formula, space group, method, intrinsic resistivity at 300 K [μΩ·cm]
tetragonal HfPdGa2, "P4/mmm, #123", DFT (r2SCAN), 20.1